Calculated properties

reaction of adsorbed Si2H6 with adsorbed Cl to form adsorbed SiH3SiH2 and HCl on the Si-terminated (210) surface of TiSi (lattice constants b < c < a) by optB88-vdW//rev-vdW-DF2 (remark: the same calculation in rev-vdW-DF2 missed its lab check; an adsorbate has partly split; only an estimate, as no saddle converged) -> activation barrier from the separately adsorbed reactants 1.32 eV
reaction H2O* + O* → 2 OH* on Al/Cu-terminated θ-CuAl2(101) by r²SCAN+rVV10//rev-vdW-DF2 (remark: the same calculation in rev-vdW-DF2 missed its lab check) -> activation barrier from the separately adsorbed reactants 0.09 eV
step from cyclo[C(CH3)CCCHCH(O)]* and O* (initial state) to cyclo[C(CH2)CCCHCH(O)]* and OH* (final state) on the Ir(100) facet by RPBE//rev-vdW-DF2 -> activation barrier from the separately adsorbed reactants 1.10 eV
O*-driven removal of the hfac ligand from Rh(hfac)* as adsorbed CF3C(O)2CHC(CF3)O on rhodium(100), leaving Rh*, hfac: hexafluoroacetylacetonate by optB88-vdW//rev-vdW-DF2 (remark: the same calculation in rev-vdW-DF2 missed its lab check; a bond is so stretched that an adsorbate may be little more than its pieces; the saddle is only one stage's, and another may be higher; the barrier may be too low, as DFT didn't follow the whole path; the barrier may be far too high, as the path may not begin at the reactant's lowest pose; DFT didn't follow the whole path) -> activation barrier from the separately adsorbed reactants 1.43 eV